Computed values

When gaseous In(NEtMe)2 (name: bis(ethylmethylamido)indium) is calculated with r2SCAN-D4//ωB97X-D3(BJ) (remark: not checked against measurements; the ion is at best metastable), the adiabatic ionization energy (AIE) is 6.16 eV.